Calculations on Ba3ZnRu2O9 (space group P63/mmc) (at 600 K) with r²SCAN yield a cubic forces at classical thermal displacements percent of harmonic of 24, a four phonon percent of heat carrying phonons scattering of 15 and a tunnelling percent of conductivity of 30.
With r²SCAN, we obtain for Al1 N1 (space group R3m) (remark: signs depend on the cell's orientation) a piezoelectric stress coefficient (e15) of 0.30 C/m², a piezoelectric stress coefficient (e22) of -0.09 C/m², a piezoelectric stress coefficient (e31) of 0.40 C/m² and a piezoelectric stress coefficient (e33) of -0.90 C/m².